Computed values

Formula	Space group	Case	Theory	Remark	Change in the relaxed work of separation per In atom (its segregation energy from the crystal to the new surface, negative if it embrittles) [eV]	Relative change in the relaxed work of separation (from the pure crystal's) [%]
cubic Rh	Fm3̄m, no. 225	cleavage through a sheet of In on Rh sites in the (111) plane, 4.0 In per nm² or 1 per 4 primitive cells of the plane, neutral cell, cut between atomic planes 2.19 Å apart	r2SCAN	this method missed its lab check; r2SCAN probably overstates the clean faces' magnetism	-1.15	-16.2